Calculated properties

Crystal, Symmetry, Method, Formation energy [eV per atom]
Co2Al2Ge, "P-4c2, no. 116", r2SCAN+rVV10, -0.17
Mg5Si2N6, "C222, no. 21", hybrid DFT (HSE06), -0.67
BiV3O9, "C2/c, no. 15", r2SCAN+rVV10, -2.30
Cu7Ni2Te12, P-31m, r2SCAN+rVV10, -0.09